Simulation summary

NbW2MoSi8 [P2/m], +2.25% biaxial strain in the (010) plane
functional: DFT-LDA
distance from Mo to its farthest first-shell neighbor: 2.689 Å
lattice strain Δd/d0 of the (010) planes: -1.649 %

GaInN2 [R-3m]
functional: DFT (PBEsol)
mean atomic volume: 11 Å^3/atom

CuZrN2 [R-3m]
functional: MACE-MPA-0 (machine-learned potential)
elastic modulus C11: 285.5 GPa
elastic modulus C12: 198.5 GPa
elastic modulus C13: 97.35 GPa
elastic modulus C33: 214.1 GPa
elastic modulus C44: -46.75 GPa

Nb2W3 [Fmmm]
functional: DFT (PBE)
DOS near EF (about ±0.2 eV): 0.525 states/eV per atom

CuAl3 [R-3m]
functional: DFT (PBE)
DOS near EF (about ±0.2 eV): 0.412 states/eV per atom

PbTiCl6 [R3], +3% (0001) biaxial strain
functional: rev-vdW-DF2
mean atomic volume: 29 Å^3/atom

YGa5 [P6/mmm]
functional: MACE-MPA-0 (machine-learned potential)
mean atomic volume: 20 Å^3/atom

Nb5Mn5Si6 [P31m], at p = 2 GPa
functional: DFT (PBE)
(V − V0)/V0: -1.260 %